Simulation summary

## In-Zn-O in the amorphous phase (In:Zn at. ratio 2:1), O atom (bonded to 1 In and 3 Zn; 2.56 Å from the defect) at interstitial H (charge -1; as H on metal; nearest metals Zn at 2.0 Å, In at 2.0 Å, Zn at 2.0 Å, Zn at 2.3 Å and Zn at 3.1 Å)
HSE06 on r2SCAN geometries results
remark: such values missed their lab check; a learned potential made the glass; it may ionize in a larger cell; usually not the lowest form at this charge
C_Q(¹⁷O): 1.65 MHz